* hydroxylated m-HfO$_{2}$(-111) with terminal and bridging OH coverages of 2.3 and 2.3 nm⁻², surface Hf atom (bonded to 6 O, and to F of the adsorbate; 1.7 Å below the adsorbate-free surface's top heavy atom; one of 2 alike) beside reacted ClF3 (split into ClF2 (on Hf) and F (on Hf)), at a coverage of 0.76/nm²: r2SCAN ΔSCF on r2SCAN+rVV10 geometries (remark: its lab check passed, but had no case like this; its calibration, in a metal, may not carry over; other products may be lower; less sure for a transition metal in a compound) Hf 4f7/2 BE (vs. E$_{vac}$ of the adsorbate-free surface, one-point calibration to experiment) 21.50 eV
* (0001)-oriented crystalline SiO$_{2}$ (α-quartz) with 9.7 geminal surface hydroxyls per nm², Hf atom (bonded to 4 I, and to O of the surface) of intact adsorbed HfI4, at a coverage of 0.70/nm²: r2SCAN ΔSCF on r2SCAN+rVV10 geometries (remark: its lab check passed, but had no case like this; its calibration, in a metal, may not carry over; less sure for a transition metal in a compound) Hf 4f7/2 BE (vs. E$_{vac}$ of the adsorbate-free surface, one-point calibration to experiment) 22.60 eV